Simulation summary

## zinc-blende AlP (F-43m), Si on P's site, charge -1, no free-carrier scattering, 1e20 defects/cm³
PBEsol (partly with r2SCAN force constants) + T-matrix and Boltzmann transport results
remark: the same calculation in r2SCAN missed its lab check on dopants that give free carriers; the change in the bonds probably reaches beyond the atoms calculated
lattice thermal conductivity κL at 300 K in the mass-only approximation for defect scattering: 82.4 W m-1 K-1

## ZnInGaO4 (R3m), V on Zn's site, ordered model, charge +3, no free-carrier scattering, 1e20 defects/cm³
r2SCAN + T-matrix and Boltzmann transport results
remark: this method missed its lab check on dopants that give free carriers; the defect's scattering is probably a little low; the real, disordered material conducts heat much less well
lattice thermal conductivity perpendicular to the c axis at 300 K: 18.7 W m-1 K-1
lattice thermal conductivity along the c axis at 300 K: 13.7 W m-1 K-1

## zinc-blende indium(III) phosphide, oxygen interstitial (O_i), neutral charge state, defect density 1×10²⁰ cm⁻³
r2SCAN + T-matrix and Boltzmann transport results
remark: this method missed its lab check; rough, as an atom is too loosely held to be harmonic
phonon thermal conductivity kph at 300 K for a Casimir length of 20 nm: 3.92 W m-1 K-1
phonon thermal conductivity kph at 300 K for a Casimir length of 100 nm: 8.56 W m-1 K-1
phonon thermal conductivity kph at 300 K for a Casimir length of 1000 nm: 15.7 W m-1 K-1

## baddeleyite (zirconium oxide), antimony substitutional on zirconium (SbZr), charge state +1, free-carrier scattering neglected, directionally averaged
PBEsol (partly with r2SCAN force constants) + T-matrix and Boltzmann transport results
remark: the same calculation in r2SCAN missed its lab check on dopants that give free carriers; the defect's scattering is probably a little low; the host's anharmonic force constants fit less well than usual
lattice heat conductivity for 1 × 10¹⁷ defects per cubic centimetre at 300 K: 10.7 W m-1 K-1
300 K lattice thermal conductivity at a defect density of 1E18 cm-3: 10.7 W m-1 K-1
κ_lat(300 K) at a defect concentration of 1×10¹⁹ cm⁻³: 10.4 W m-1 K-1
lattice heat conductivity for 1 × 10²⁰ defects per cubic centimetre at 300 K: 8.99 W m-1 K-1
lattice thermal conductivity κL (300 K, 1e21 defects/cm³): 5.37 W m-1 K-1

## zinc-blende aluminium arsenide, magnesium interstitial (Mg_i), charge +2, defect conc. 1E20 cm-3, w/o free-carrier scattering
PBEsol (partly with r2SCAN force constants) + T-matrix and Boltzmann transport results
remark: the same calculation in r2SCAN missed its lab check on dopants that give free carriers; the defect's scattering is probably a little low
lattice thermal conductivity at 300 K with defect scattering from force-constant changes only (defect mass neglected): 43.4 W m-1 K-1

## 3C-SiC (F-43m), interstitial Na, charge +1, no free-carrier scattering
r2SCAN + T-matrix and Boltzmann transport results
remark: this method missed its lab check on dopants that give free carriers; the defect's scattering is probably a little low; may not be converged in the phonon mesh
lattice heat conductivity for 1 × 10¹⁷ defects per cubic centimetre at 300 K: 504 W m-1 K-1
300 K lattice thermal conductivity at a defect density of 1E18 cm-3: 497 W m-1 K-1
κ_lat(300 K) at a defect concentration of 1×10¹⁹ cm⁻³: 440 W m-1 K-1
lattice heat conductivity for 1 × 10²⁰ defects per cubic centimetre at 300 K: 277 W m-1 K-1
lattice thermal conductivity κL (300 K, 1e21 defects/cm³): 131 W m-1 K-1

## rutile stannic oxide, O vacancy, isotropic average, with 1e20 neutral defects per cm³
r2SCAN + T-matrix and Boltzmann transport results
remark: this method missed its lab check; a lower structure may have been missed; this charge state may not be the stable one
phonon thermal conductivity kph at 300 K for a Casimir length of 20 nm: 9.91 W m-1 K-1
phonon thermal conductivity kph at 300 K for a Casimir length of 100 nm: 16.0 W m-1 K-1
phonon thermal conductivity kph at 300 K for a Casimir length of 1000 nm: 22.1 W m-1 K-1

## zincite (zinc(II) oxide), hydrogen interstitial (H_i), +1 charge state, 1 × 10²⁰ defects per cm³, excluding scattering by free carriers, isotropic average
r2SCAN + T-matrix and Boltzmann transport results
remark: this method missed its lab check on dopants that give free carriers; the defect's scattering is probably a little low; rough, as an atom is too loosely held to be harmonic
lattice thermal conductivity at 300 K with defect scattering from force-constant changes only (defect mass neglected): 28.3 W m-1 K-1

## c-indium sesquioxide, tantalum substitutional on indium (TaIn), indium site of C2 point symmetry, charge q = +2, scattering from mobile carriers omitted, [defect] = 1 × 10²⁶ m⁻³
PBEsol (partly with r2SCAN force constants) + T-matrix and Boltzmann transport results
remark: the same calculation in r2SCAN missed its lab check on dopants that give free carriers; the defect's scattering is probably a little low
phonon thermal conductivity kph at 300 K for a Casimir length of 20 nm: 3.30 W m-1 K-1
phonon thermal conductivity kph at 300 K for a Casimir length of 100 nm: 5.41 W m-1 K-1
phonon thermal conductivity kph at 300 K for a Casimir length of 1000 nm: 9.07 W m-1 K-1

## wurtzite AlN (P63mc), vacancy on Al's site, charge -3, no free-carrier scattering, averaged over directions
HSE06 (partly with r2SCAN force constants) + T-matrix and Boltzmann transport results
remark: the same calculation in r2SCAN missed its lab check on dopants that give free carriers; the defect's scattering is probably a little low; a lower structure may have been missed; this charge state may not be the stable one
lattice heat conductivity for 1 × 10¹⁷ defects per cubic centimetre at 300 K: 339 W m-1 K-1
300 K lattice thermal conductivity at a defect density of 1E18 cm-3: 331 W m-1 K-1
κ_lat(300 K) at a defect concentration of 1×10¹⁹ cm⁻³: 276 W m-1 K-1
lattice heat conductivity for 1 × 10²⁰ defects per cubic centimetre at 300 K: 136 W m-1 K-1
lattice thermal conductivity κL (300 K, 1e21 defects/cm³): 42.7 W m-1 K-1

## monoclinic HfO2 (P21/c), vacancy on Hf's site, charge -4, no free-carrier scattering, 1e20 defects/cm³, averaged over directions
r2SCAN + T-matrix and Boltzmann transport results
remark: this method missed its lab check on dopants that give free carriers; the defect's scattering is probably a little low; the change in the bonds probably reaches beyond the atoms calculated; the host's anharmonic force constants fit less well than usual; a lower structure may have been missed; this charge state may not be the stable one
phonon thermal conductivity kph at 300 K for a Casimir length of 20 nm: 4.05 W m-1 K-1
phonon thermal conductivity kph at 300 K for a Casimir length of 100 nm: 5.52 W m-1 K-1
phonon thermal conductivity kph at 300 K for a Casimir length of 1000 nm: 7.30 W m-1 K-1

## alpha-Al2O3 (R-3c), Au on Al's site, charge -2, Au relaxed off the site, no free-carrier scattering, 1e20 defects/cm³
HSE06 (partly with r2SCAN force constants) + T-matrix and Boltzmann transport results
remark: the same calculation in r2SCAN missed its lab check on dopants that give free carriers; the defect's scattering is probably a little low
lattice thermal conductivity perpendicular to the c axis at 300 K: 22.9 W m-1 K-1
lattice thermal conductivity along the c axis at 300 K: 24.3 W m-1 K-1